Calculated properties

[DFT (r2SCAN)] MgSbF5 (space group Immm): atomic volume = 14.6 Å3/atom
[DFT (PBEsol)] Al3InBN5 (space group Cm, #8): atomic volume = 10.3 Å3/atom
[hybrid DFT (HSE06)] CdK2SiTe4 (space group I-42m, #121), I-42m order with 33% unlike pairs: atomic volume = 33.6 Å3/atom
[r2SCAN+D3(BJ)] SbS2 (space group C2/m): atomic volume = 23.1 Å3/atom